r²SCAN+D4 run on beta-Ag2Te (space group P21/c), (010) surface, 6.8 Å film (remark: doubtful: it includes the strain energy of another functional's geometry) finished: surface formation energy = 0.38 J m⁻²
DFT-LDA run on AuNiSn(001) surface (space group I4/mmm), film 6.3 angstroms in thickness (remark: doubtful: it includes the strain energy of another functional's geometry) finished: surface formation energy = 0.97 J m⁻²
PW91 run on InSe(010) surface (space group Pnnm), film 5.6 angstroms in thickness (remark: doubtful: it includes the strain energy of another functional's geometry) finished: surface formation energy = 0.49 J m⁻²
PET-OMAD-S (machine-learned potential) run on CaPtGa (space group Pnma), (010) surface, 6.6 Å film finished: surface formation energy = 0.98 J m⁻²